C [Fd-3m], Mg on C's site next to N on C's site, charge 0, spin 1/2, about Cs symmetry, nucleus: C with 4 C at 1.52 to 1.55 Å, 2.3 Å from the atom with the most spin, mean of 2 alike by r2SCAN on HSE06 geometries (remark: in a test radical the isotropic part was over 25% off the all-electron value) => carbon-13 contact hyperfine coupling 30.9 MHz, dipolar ¹³C hyperfine coupling constant T (A∥ = a_iso + 2T) 5.39 MHz
4H-SiC, Hg_Si, 4H polytype, charge 0, spin 1, on the hexagonal site of Si, about Cs symmetry, nucleus: C with 3 Si at 1.84 to 1.85 Å and 1 Hg at 2.21 Å, with the most spin by PBEsol on HSE06 geometries => carbon-13 contact hyperfine coupling 11.5 MHz, dipolar ¹³C hyperfine coupling constant T (A∥ = a_iso + 2T) 14.4 MHz, spin-up minus spin-down electron count in the atom's Voronoi cell 0.325 electrons